Simulation summary

1. Ti5MnIr6 intermetallic (space group P2/m), (001) face, 13.2 Å thick: HSE06 (remark: not the ground state; doubtful) E_vac − EF 4.6 eV
2. Fe2ZnAl intermetallic (space group I4/mmm), Hg substituting for Zn, 1 out of 9: MS1 (remark: doubtful: it includes the strain energy of another functional's geometry) ΔE_sub 0.9 eV